Calculated properties

crystal; space group; case; theory; result
Br4 Zr1; P2/c; under biaxial strain of -3% in the (001) plane; r2SCAN+D3(BJ); "maximum first-shell Br–neighbour separation r_max 2.811 Å; εzz (z normal to the (001) plane) 2.721 %"
Br1 Cl4 Li5; Immm; under 5 GPa; PBEsol; "maximum first-shell Br–neighbour separation r_max 2.560 Å; relative volume variation -10.89 %"
Br1 P1 Ru2 S2; P21; under biaxial strain of +2.25% in the (001) plane; LDA; "maximum first-shell Br–neighbour separation r_max 2.712 Å; εzz (z normal to the (001) plane) -0.946 %"
Br2 Cl3 F3; Cm; uniaxial strain ε = -1.2% along [010]; PBE+D3(BJ); "maximum first-shell Br–neighbour separation r_max 2.207 Å; average strain perpendicular to the loading direction 0.060 %"
Br1 Cl1 V1; Cm; uniaxial strain ε = +0.5% along [100]; PBE+D3(BJ); "maximum first-shell Br–neighbour separation r_max 2.594 Å; average strain perpendicular to the loading direction -0.102 %"
Br3 Cl3 Cs2 Sn2; Pmm2; under biaxial strain of -1.2% in the (001) plane; r2SCAN; "maximum first-shell Br–neighbour separation r_max 3.089 Å; εzz (z normal to the (001) plane) 1.051 %"
BeBr2; Ibam; -3% uniaxial strain along [001]; PBE+D3(BJ); "maximum first-shell Br–neighbour separation r_max 2.181 Å; average strain perpendicular to the loading direction 0.726 %"
Br3 Cl3 Cs2 Ge2; Cm; under 2 GPa; PBEsol; "maximum first-shell Br–neighbour separation r_max 2.636 Å; relative volume variation -8.897 %"
Br1 I2 K1 Sn1; Amm2; under 6 GPa; r2SCAN; "maximum first-shell Br–neighbour separation r_max 3.485 Å; relative volume variation -21.23 %"
demicheleite-(Br) (BiSBr); Pnma; uniaxial strain ε = -1.2% along [001]; PBE+D3(BJ); "maximum first-shell Br–neighbour separation r_max 3.040 Å; average strain perpendicular to the loading direction 0.372 %"
VAsBr; Cmmm; at 4 GPa; PBEsol; "maximum first-shell Br–neighbour separation r_max 2.533 Å; relative volume variation -5.119 %"
Br2 F2 Ti1; Cmmm; under biaxial strain of -1% in the (010) plane; PBE+D3(BJ); "maximum first-shell Br–neighbour separation r_max 2.409 Å; εzz (z normal to the (010) plane) 0.238 %"
Sn2AsBr; Pmn21; +1% biaxial strain in the (010) plane; rev-vdW-DF2; "maximum first-shell Br–neighbour separation r_max 2.923 Å; εzz (z normal to the (010) plane) -0.633 %"
Bi1 Br1 In2; Imm2; under biaxial strain of +2.25% in the (001) plane; PBEsol; "maximum first-shell Br–neighbour separation r_max 3.080 Å; εzz (z normal to the (001) plane) -2.286 %"
Br1 In2 P1; Pmn21; uniaxial strain ε = +1.5% along [100]; PBE+D3(BJ); "maximum first-shell Br–neighbour separation r_max 2.767 Å; average strain perpendicular to the loading direction -0.432 %"
As1 Bi4 Br1 O4; C2/m; uniaxial strain ε = -1% along [100]; PBE; "maximum first-shell Br–neighbour separation r_max 4.224 Å; average strain perpendicular to the loading direction 0.201 %"